crystal, symmetry, system, functional, result
CoIrSb2O8, No. 2, (010) in-plane biaxial strain of +0.75%, GGA-PBEsol, "density of states within about 0.4 eV of the Fermi level 0.508 states/eV per atom; energy relative to the unstrained cell 0.641 meV/atom; mean in-plane stress, positive in tension 1.481 GPa"
MnCuCo4Sn2, No. 123, -, PBEsol+SOC, "density of states within about 0.4 eV of the Fermi level 0.989 states/eV per atom; largest spin moment on one atom 3.007 μB; largest orbital moment on one atom, in size 0.045 μB"